DFT results

N dangling bond + F, backed by two Si, near the interface of Si3N4 on polar GaN faces, Si3N4/GaN interface #2 (N-polar, (000-1)), 1.8 Å on the amorphous Si3N4 side / HSE06 (remark: one site in one model; a lower structure may be missing; the passivant doesn't stay bonded at the defect; the defect moves or rebonds away from this site; this method missed its lab check) / ε(-1/-2) − E_VBM, GaN: 1.78 eV
O vacancy plus F close to the interface between Al2O3 and the (0001) face of GaN, Al2O3/GaN interface #1 (Ga-polar, (0001)), 1.1 Å on the amorphous Al2O3 side / r2SCAN (remark: one site in one model; one charge is only metastable; includes a wider rearrangement of the stack; the same calculation in HSE06 missed its lab check) / ε(+1/0) − E_VBM, GaN: 2.79 eV
V_Ga near the Al2SiO5/GaN(0001) interface, 3.5-Å depth in GaN relative to interface 1, (0001) (Ga-polar) GaN face adjoining Al2SiO5, bonded to 4 N atoms / r2SCAN (remark: one site in one model; the defect moves or rebonds away from this site; includes a wider rearrangement of the stack; not converged with the cell's size; the same calculation in HSE06 missed its lab check) / ε(+3/+2) − E_VBM, GaN: 0.94 eV / ε(+2/-2) − E_VBM, GaN: 1.36 eV
V_Ga near the interface of SiO2 on the polar faces of GaN, 1.2 Å deep in GaN from interface 2, the N-polar (000-1) face of GaN in contact with SiO2, 4-fold N coordinated / HSE06 (remark: one site in one model; the defect moves or rebonds away from this site; includes a wider rearrangement of the stack; not converged with the cell's size; an unsure charge correction; this method missed its lab check) / ε(0/-3) − E_VBM, GaN: 2.15 eV / energy from the 0/-3 defect transition level up to the GaN CBM: 1.06 eV / 0/-3 trap level above the valence band edge of amorphous SiO2: 3.21 eV / E_CBM(a-SiO2) − ε(0/-3): 4.26 eV